At the DFT-PBE level, cubic strontium tin oxide (+2% uniaxial strain along [001]) shows a strain energy per atom of 3.721 meV atom⁻¹ and a uniaxial stress (tension positive) of 4.403 GPa.
At the DFT-PBEsol level, Ge2SnSiO8 (space group P1, no. 1) (-1.5% biaxial strain in the (001) plane) shows a strain energy per atom of 1.273 meV atom⁻¹ and an average in-plane normal stress (+ tensile, − compressive) of -0.786 GPa.
According to GFN1-xTB (tight binding), ordered Ge0.75Si0.25 (space group P-6m2, no. 187) (+1% uniaxial strain along [0001]) has a strain energy per atom of 0.844 meV atom⁻¹ and a uniaxial stress (tension positive) of 1.139 GPa.
At the DFT-PBE level, tantalum(V) oxide (space group Cmmm, no. 65) (+1.5% uniaxial strain along [001]) (remark: doubtful) shows a strain energy per atom of 6.204 meV atom⁻¹.
According to r2SCAN+D3(BJ), ordered GaAs0.4Sb0.6 (space group R3m, no. 160) (+3% uniaxial strain along [0001]) has a strain energy per atom of 8.169 meV atom⁻¹ and a uniaxial stress (tension positive) of 3.319 GPa.
According to GFN1-xTB (tight binding), beta-trisilicon tetranitride (+0.8% uniaxial strain along [0001]) has a strain energy per atom of 0.721 meV atom⁻¹ and a uniaxial stress (tension positive) of 2.535 GPa.
According to PBE+D3, ordered CdS0.5Te0.5 (space group P3m1, no. 156) (+1% uniaxial strain along [11-20], other dimensions held) has a strain energy per atom of 0.597 meV atom⁻¹ and a uniaxial stress (tension positive) of 0.642 GPa.
According to EAM (force field), CoNi3Al4 (space group P4/mmm, no. 123) (+1.5% biaxial strain in the (001) plane, other dimensions held) has a strain energy per atom of 3.711 meV atom⁻¹ and an average in-plane normal stress (+ tensile, − compressive) of 2.606 GPa.
At the CHGNet 0.3.0 (machine-learned potential) level, InAlNSb (space group P3m1) (+1.5% shear strain between [11-20] and [1-100]) shows a strain energy per atom of 0.132 meV atom⁻¹ and a τ of 0.113 GPa.
According to PET-OMAD-S (machine-learned potential), stannite-type Cu2CdSiTe4 (+2.4% uniaxial strain along [110], other dimensions held) has a strain energy per atom of 4.148 meV atom⁻¹ and a uniaxial stress (tension positive) of 1.995 GPa.
At the GFN1-xTB (tight binding) level, GaIn6P7 (space group R3m, no. 160) (-1.6% biaxial strain in the (0001) plane) shows a strain energy per atom of 5.195 meV atom⁻¹ and an average in-plane normal stress (+ tensile, − compressive) of -2.034 GPa.
At the PET-MAD-S 1.6 (machine-learned potential) level, Cs2SiCl2F4 (space group I4/mmm) (+1% biaxial strain in the (110) plane) shows a strain energy per atom of 0.109 meV atom⁻¹ and an average in-plane normal stress (+ tensile, − compressive) of 0.113 GPa.
According to DFT-PBEsol, FeSi-type ruthenium monosilicide (space group P2_13, no. 198) (+3% biaxial strain in the (001) plane) has a strain energy per atom of 21.12 meV atom⁻¹ and an average in-plane normal stress (+ tensile, − compressive) of 8.500 GPa.
According to MACE-MPA-0 (machine-learned potential), ordered In0.8Al0.2As (space group I-4m2, no. 119) (-0.8% uniaxial strain along [100]) has a strain energy per atom of 0.362 meV atom⁻¹ and a uniaxial stress (tension positive) of -0.511 GPa.
According to PET-MAD-S 1.6 (machine-learned potential), InGaAl2Sb4 (space group P3m1, no. 156) (-1% biaxial strain in the (0001) plane) has a strain energy per atom of 2.107 meV atom⁻¹ and an average in-plane normal stress (+ tensile, − compressive) of -1.109 GPa.
At the MACE-MPA-0 (machine-learned potential) level, FePd2PtNi4 (space group P4mm, no. 99) (+1.5% uniaxial strain along [001]) shows a strain energy per atom of 1.229 meV atom⁻¹ and a uniaxial stress (tension positive) of 2.079 GPa.
At the GFN1-xTB (tight binding) level, AlGa3O6 (space group R3) (-1% biaxial strain in the (0001) plane) shows a strain energy per atom of 1.972 meV atom⁻¹ and an average in-plane normal stress (+ tensile, − compressive) of -3.111 GPa.
At the rigid-ion Morse (force field) level, Cr2O3 (space group R-3c) (+2% biaxial strain in the (10-10) plane, other dimensions held) shows a strain energy per atom of 12.64 meV atom⁻¹ and an average in-plane normal stress (+ tensile, − compressive) of 9.882 GPa.
According to MACE-MPA-0 (machine-learned potential), BaMnSb2 (space group I4/mmm) (+1.5% uniaxial strain along [001], other dimensions held) has a strain energy per atom of 1.418 meV atom⁻¹ and a uniaxial stress (tension positive) of 0.983 GPa.
At the PET-MAD-S 1.6 (machine-learned potential) level, ZrCo6Ge6 (space group P6/mmm, no. 191) (-1.5% biaxial strain in the (0001) plane) shows a strain energy per atom of 6.410 meV atom⁻¹ and an average in-plane normal stress (+ tensile, − compressive) of -5.499 GPa.
According to DFT-r2SCAN, Co6HfZr2Si6 (space group C2/m) (+1.6% biaxial strain in the (001) plane) (remark: doubtful) has a strain energy per atom of 8.329 meV atom⁻¹.
According to PBE+SOC, In5Sn (space group R32, no. 155) (-1% biaxial strain in the (0001) plane) (remark: doubtful) has a strain energy per atom of 0.411 meV atom⁻¹.
According to DFT-PBEsol, BaPbTi2O6 (space group P4/mmm, no. 123) (-2.25% biaxial strain in the (001) plane) has a strain energy per atom of 14.94 meV atom⁻¹ and an average in-plane normal stress (+ tensile, − compressive) of -8.878 GPa.
According to PET-MAD-S 1.6 (machine-learned potential), RhIrO4 (space group Cmmm, no. 65) (-1% biaxial strain in the (100) plane) has a strain energy per atom of 4.126 meV atom⁻¹ and an average in-plane normal stress (+ tensile, − compressive) of -6.429 GPa.
According to PET-MAD-S 1.6 (machine-learned potential), MgTa2O6 (space group P42/mnm) (+2.4% uniaxial strain along [001]) has a strain energy per atom of 6.045 meV atom⁻¹ and a uniaxial stress (tension positive) of 7.136 GPa.
At the DFT-PBEsol level, Ag4CuAl5 (space group P-6m2, no. 187) (-2.25% uniaxial strain along [0001]) (remark: doubtful) shows a strain energy per atom of 4.567 meV atom⁻¹.
According to rigid-ion Morse (force field), cubic BZO (+4.5% biaxial strain in the (001) plane, other dimensions held) has a strain energy per atom of 71.15 meV atom⁻¹ and an average in-plane normal stress (+ tensile, − compressive) of 14.94 GPa.
According to r2SCAN+D3(BJ), nevskite (BiSe) (space group P-3m1) (-1% biaxial strain in the (0001) plane) has a strain energy per atom of 1.526 meV atom⁻¹ and an average in-plane normal stress (+ tensile, − compressive) of -0.802 GPa.
According to DFT-PBE, Al4P2AsSb (space group P-42m) (-1.2% uniaxial strain along [110]) has a strain energy per atom of 1.166 meV atom⁻¹ and a uniaxial stress (tension positive) of -1.292 GPa.
According to Stillinger-Weber (force field), Cd5SSe2Te2 (space group R3m, no. 160) (+0.5% uniaxial strain along [0001]) has a strain energy per atom of 0.175 meV atom⁻¹ and a uniaxial stress (tension positive) of 0.383 GPa.
According to DFT-PBE, AgCd2CCl (space group P4/mmm, no. 123) (+2.25% shear strain between [100] and [001]) has a strain energy per atom of 0.509 meV atom⁻¹ and a τ of 0.385 GPa.
At the DFT-r2SCAN level, a two-dimensional crystal of MoSSe (+2% biaxial strain in its plane) shows a strain energy per atom of 11.07 meV atom⁻¹ and a mean in-plane 2D stress (positive = tensile) of 2.950 N/m.